DFT results

- SnO2 (P3221), (0001) surface, 8.3 Å film: GGA-PBE valence band maximum below the vacuum level 7.36 eV; vs observed: SnO2 (P42/mnm): ionisation energy = 7.9 eV (valence band maximum relative to vacuum)
- ZrTiO4 (I-4m2), (100) surface, 5.9 Å film: GGA-PBEsol valence band maximum below the vacuum level 6.69 eV
- K<sub>2</sub>BrI (P4/mmm, no. 123), (110) surface, 14.8 Å film: GGA-PBE valence band maximum below the vacuum level 5.25 eV
- zinc blende ZnO, (110) surface, 4.9 Å film: PBE0@PBE valence band maximum below the vacuum level 7.83 eV; vs observed: ZnO (P63mc): ionisation energy = 7.3 eV (n-type, photoelectric emission)
- Sc<sub>2</sub>InN<sub>3</sub> (P-3m1, no. 164), (10-10) surface, 8.4 Å film: GGA-PBE valence band maximum below the vacuum level 3.42 eV
- Sc<sub>2</sub>InAlN<sub>4</sub> (C2/m, no. 12), (010) surface, 4.8 Å film: GGA-PBE valence band maximum below the vacuum level 3.82 eV
- Mg<sub>4</sub>ZnO<sub>5</sub> (I4/m, no. 87), (110) surface, 14.2 Å film: GGA-PBEsol valence band maximum below the vacuum level 4.77 eV
- CdI2-type SnSe<sub>2</sub>, freestanding sheet, 5 layers: LDA valence band maximum below the vacuum level 5.85 eV